{"compound": "SnBi", "space_group": "I4̄m2", "system": "biaxial ε∥ = +2.4%, (100) plane", "method": "DFT (PBE)", "electronic DOS in a window of about ±0.2 eV centered on the Fermi energy [states/eV per atom]": 0.569, "average vF [10⁵ m/s]": 10.88, "direction-averaged in-plane stress σip (positive for tension) [GPa]": 0.804}
{"compound": "FeCoPd", "space_group": "P3m1", "system": "+2% uniaxial strain along [0001]", "method": "AM05", "electronic DOS in a window of about ±0.2 eV centered on the Fermi energy [states/eV per atom]": 1.237, "average vF [10⁵ m/s]": 2.364, "spin polarisation near the Fermi level [%]": -72.80, "largest on-site spin moment [Bohr magnetons]": 2.690}
{"compound": "VZr2N3", "space_group": "P-3m1", "method": "LAK", "remark": "doubtful", "electronic DOS in a window of about ±0.2 eV centered on the Fermi energy [states/eV per atom]": 0.505}
{"compound": "Sr₂FeTeO₆", "space_group": "Fm3̄m", "method": "r2SCAN+rVV10", "remark": "doubtful", "electronic DOS in a window of about ±0.2 eV centered on the Fermi energy [states/eV per atom]": 0.088, "spin polarisation near the Fermi level [%]": -68.51}
{"compound": "MoSiC₂", "space_group": "P3m1", "system": "at 8 GPa", "method": "r2SCAN meta-GGA", "electronic DOS in a window of about ±0.2 eV centered on the Fermi energy [states/eV per atom]": 0.420}
{"compound": "1T-tantalum disulphide", "method": "DFT (PBEsol)", "electronic DOS in a window of about ±0.2 eV centered on the Fermi energy [states/eV per atom]": 0.462, "average vF [10⁵ m/s]": 5.651}
{"compound": "CdCuGeSiO6", "space_group": "R3", "method": "WC", "electronic DOS in a window of about ±0.2 eV centered on the Fermi energy [states/eV per atom]": 0.302, "spin polarisation near the Fermi level [%]": -98.82, "largest on-site spin moment [Bohr magnetons]": 0.570}
{"compound": "Ba₂PbSnO₆", "space_group": "P4/mmm", "system": "biaxial ε∥ = +0.5%, (001) plane", "method": "DFT (PBE)", "remark": "doubtful", "electronic DOS in a window of about ±0.2 eV centered on the Fermi energy [states/eV per atom]": 0.057}